Ba-In-Bi compound BaIn3Bi2 (C2/m); PBEsol; density of states within about 0.4 eV of the Fermi level: 0.406 states/eV per atom; shear modulus (Hill average): 11.23 GPa; Young's modulus (Hill average): 28.94 GPa; Poisson's ratio (Hill average): 0.288; longitudinal speed of sound in a polycrystal: 2.180 km/s; transverse speed of sound in a polycrystal: 1.189 km/s
Nb-Rh compound NbRh (P4/mmm), scandium substituting for niobium (Sc_Nb), site fraction 1/16; PBEsol; density of states within about 0.4 eV of the Fermi level: 0.851 states/eV per atom
V3Mo (Fm-3m), neutral Mo vacancy, 32-atom cell; HSE12; density of states within about 0.4 eV of the Fermi level: 0.982 states/eV per atom
Y2Zn3Ge (Fmmm), neutral Y vacancy (next to 4 Ge and 8 Zn), 36-atom cell; r2SCAN; density of states within about 0.4 eV of the Fermi level: 0.462 states/eV per atom
Pt-Ni-Cu-Al compound Pt2NiCuAl2 (R3m), neutral copper vacancy defect (v_Cu), 24-atom host supercell; PBEsol; density of states within about 0.4 eV of the Fermi level: 0.588 states/eV per atom
Sc-Pt-Pd-Ni compound ScPtPdNi (Pmmm); PBEsol; density of states within about 0.4 eV of the Fermi level: 0.854 states/eV per atom; spin polarisation near the Fermi level: -17.00 %; largest spin moment on one atom: 0.262 μB
AuSbTe2 (Cmmm), iodine substituting for tellurium (I_Te), site fraction 1/16; r2SCAN; density of states within about 0.4 eV of the Fermi level: 0.438 states/eV per atom
TiMo3Ga2C2 (titanium molybdenum gallium carbide) (P3m1), neutral gallium vacancy defect (v_Ga) (next to 6 Ga and 6 Mo), 32-atom host supercell; r²SCAN+SOC; density of states within about 0.4 eV of the Fermi level: 0.460 states/eV per atom